First-principles data

Compound	Symmetry	System	Method	Remark	Volume [Å³ per atom]
Al5P2As3	R3m	-	GGA-PBEsol	-	21.9
TaSi2CGe2	Imm2	-	GGA-PBEsol	-	17.5
PdTiZrSi3	Amm2	-	GGA-PBEsol	-	15.6
TaNiNaO4	P4322	-	PBE+U	-	12.2
ZrSe	P63/mmc	-	GGA-PBE	-	20.1
Ni5PtFe2	Pmmm	-	EAM (force field)	-	11.3
MoVN2	P-6m2	-	PET-OMAD-S (machine-learned potential)	-	9.1
Mg3ZnO4	Cmmm	-	PBE+D3(BJ)	-	9.6
lanthanum lutetium oxide	C2/m	-1% uniaxial strain along [100]	MACE-MPA-0+D3(BJ) (machine-learned potential)	-	14.4
Cd6S2Se3Te	P3m1	-	GGA-PBEsol	-	28.0
Sb2AlAs3	P3m1	-	PBE+D3	doubtful: it relaxed to a cell whose proportions differ from the given one's by over 8%	29.7
CsCl-type RuSi	Pm-3m	at 6 GPa	PET-MAD-S 1.6 (machine-learned potential)	-	12.1